Computed values

Formula  Symmetry  Case  Theory  Remark  Result
baddeleyite-type HfO2  -  Lu–F complex (Lu_Hf–F_O), net charge +1, electron spin 1/2, host O site with 3 bonds to Hf averaging 2.08 Å, symmetry close to C1  r2SCAN on HSE06 geometries  -  total fluorine spin population 0.00 electrons; total hafnium spin population -0.04 electrons; total lutetium spin population 0.01 electrons; total oxygen spin population 1.03 electrons
HfZrO4  Pc  F on O's site next to Ta on Hf's site, polar orthorhombic phase, Hf and Zr in alternate (001) planes, charge -1, spin 1/2, on the O site with 2 Hf and 2 Zr at a mean 2.19 Å, about C1 symmetry  PBEsol on HSE06 geometries  this charge is never the stable one  total fluorine spin population 0.00 electrons; total hafnium spin population 0.06 electrons; total oxygen spin population 0.29 electrons; total tantalum spin population 0.47 electrons; total zirconium spin population 0.18 electrons